DFT results

Calculations on the (001) face of TaNb2Ge6 (space group #21) (20.2-Å-thick slab) with BEEF-vdW yield an average DOS within approximately ±0.2 eV of the Fermi level of 0.560 states/eV per atom. With DFT (PBEsol), we obtain for the (010) face of Au3Cu2In (space group #65) (12.9-Å-thick slab) a workfunction of 4.67 eV. Calculations on Mg2Pd5PtB (space group #107) with PET-OMat-S (machine-learned potential) yield a compression modulus of 143 GPa. Calculations on the (010) face of ScTa2Ru (space group #71) (6.7-Å-thick slab) with DFT (r2SCAN) yield an average distance from each atom to its closest neighbor of 2.675 Å, a vertical distance between the film's topmost and bottommost nuclei of 4.517 Å and a shortest interatomic distance d_min of 2.613 Å. With DFT (r2SCAN), we obtain for the (010) face of TiAl5 (space group #12) (12.8-Å-thick slab) a surface formation energy of 0.90 J/m2. Calculations on the point defect V(Rh)^0 (10-fold site) in La3Rh9B2Ge (space group #164) (periodic cell with 30 atoms) with r²SCAN+D3(BJ)-ATM yield an average DOS within approximately ±0.4 eV of the Fermi level of 0.492 states/eV per atom. With DFT (r2SCAN), we obtain for the (10-10) surface of Pd6InBi2 (space group P-62m) (19.5 Å film) a surface formation energy of 0.97 J/m2. Calculations on Sn substituting for In in CsPbInCl6 (space group P312) (25% Sn) with DFT (r2SCAN) yield a computed largest E_g near the Fermi energy of 1.792 eV and a computed energy gap between occupied and unoccupied states of 0.489 eV. Calculations on the (10-10) surface of CoAuSn4 (space group R-3m) (7.7 Å film) with DFT (PBEsol) yield a workfunction of 4.41 eV. Calculations on the (010) face of Pt2NiCuAl6 (space group #8) (8.3-Å-thick slab) with hybrid DFT (HSE06) yield a computed band gap of 0.00 eV. Calculations on RhPt2Cu8 (space group C2/m) with MACE-MPA-0 (machine-learned potential) yield a compression modulus of 157 GPa. With OFR2, we obtain for Ni3Sn-type Ni3In an average DOS within approximately ±0.4 eV of the Fermi level of 1.054 states/eV per atom, a DOS spin polarization near E_F of -25.03 % and a maximum spin magnetic moment on a single atom of 0.210 μ_B. Calculations on AlVO4 (space group #216) with DFT (PBEsol) yield a compression modulus of 100 GPa. Calculations on RbSb (space group #19) with r²SCAN+rVV10 yield a computed direct gap E_g,dir of 0.840 eV. In experiments on it, the band gap is 0.88 eV. Calculations on Cd substituting for Na (site 1 of 2) in Na2NiGaF7 (space group Imma) (1 in 8) with hybrid DFT (HSE06) (remark: not the ground state; doubtful: the moment doesn't fit the electron count, so bands are partly filled on this k-mesh) yield a computed largest E_g near the Fermi energy of 4.020 eV, a computed energy gap between occupied and unoccupied states of 0.000 eV, a total magnetic moment per cell of 8 μ_B and a maximum spin magnetic moment on a single atom of 1.795 μ_B. Calculations on a nanosheet of ordered MoS1.5Te0.5 (space group #12) (3L) with HSE06+D3 (remark: doubtful) yield an EA of 3.56 eV. With hybrid DFT (HSE06), we obtain for ordered Ag2GeS2Te0.5Se0.5 (space group #8) an enthalpy of formation of -0.27 eV per atom. With DFT (r2SCAN), we obtain for the (010) surface of SbGaS2Te (space group Cc) (9.3 Å film) an EA of 4.64 eV. With DFT (r2SCAN), we obtain for alpha-NiS (space group #194) (at a (0001) biaxial strain of -1.5%) an average DOS within approximately ±0.4 eV of the Fermi level of 0.700 states/eV per atom. With SCAN+rVV10, we obtain for the (11-20) face of LiVSe2 (space group #160) (6.7-Å-thick slab) (remark: doubtful: it includes the strain energy of another functional's geometry) a surface formation energy of 0.94 J/m2. Calculations on the point defect V(Co)^0 (site 2 of 2) in MoCo6Al (space group #187) (24-atom simulation cell, with respect to the elemental phases) with DFT (PBEsol) yield a formation energy E_f of 1.94 eV. With DFT (r2SCAN), we obtain for the (100) face of Ag2S3 (space group #43) (6.0-Å-thick slab) an average distance from each atom to its closest neighbor of 2.220 Å, a vertical distance between the film's topmost and bottommost nuclei of 5.764 Å and a shortest interatomic distance d_min of 2.016 Å. With MACE-MPA-0 (machine-learned potential), we obtain for the (100) face of MgTi2Pt2 (space group #127) (11.3-Å-thick slab) a surface formation energy of 1.79 J/m2. Calculations on the (101) face of La2Rh2Pd (space group #127) (6.9-Å-thick slab) with PET-OMat-S (machine-learned potential) yield a surface formation energy of 0.88 J/m2. Calculations on the (100) face of ScRhAu2 (space group #119) (4.0-Å-thick slab) with hybrid DFT (HSE06) (remark: doubtful: it includes the strain energy of another functional's geometry) yield a surface formation energy of 1.43 J/m2. Calculations on Ba2ScTiO6 (space group Fm-3m) with vdW-DF-cx (remark: doubtful) yield an enthalpy of formation of -3.37 eV per atom. Calculations on the point defect B(C) (site 3 of 5) in Si6C5Ge (space group #6) (1 out of 10) with r²SCAN+SOC (remark: doubtful: it includes the strain energy of another functional's geometry) yield a ΔE_sub of 0.37 eV. With r²SCAN+D4, we obtain for the (100) surface of K2TlPO4 (space group Imm2) (11.3 Å film) an EA of 0.96 eV. Calculations on the point defect Ta(Sc) in ScIrGa2 (space group #11) (1 out of 8) with optB88-vdW yield an average DOS within approximately ±0.4 eV of the Fermi level of 0.552 states/eV per atom. Calculations on the point defect Xe(i)^0 in BaMnZnF6 (space group #149) (27-atom simulation cell, with respect to the elemental phases) with DFT (PBEsol) yield a formation energy E_f of 2.04 eV. With DFT (r2SCAN), we obtain for the point defect V(Nb)^0 (14-fold site) in Nb6WPt (space group #139) (32-atom simulation cell, with respect to the elemental phases) a formation energy E_f of 3.31 eV. With DFT (PBEsol), we obtain for CuAgZnSiS4 (space group #7) an electron effective mass m* of 0.20 m_e.